Crystal & Symmetry & Functional & Formation energy per atom [eV/atom] \\
\hline
BeRu$_2$Cr & Fm$\bar{3}$m & r2SCAN meta-GGA & -0.11 \\
GdTaO4 & P2/c & DFT (PBE) & -3.22 \\
Sr$_2$Li$_2$C$_6$Se$_3$ & P$\bar{3}$m1 & r2SCAN+rVV10 & -1.00 \\
Mo$_3$InLiO$_8$ & P3m1 & r2SCAN+U & -1.99 \\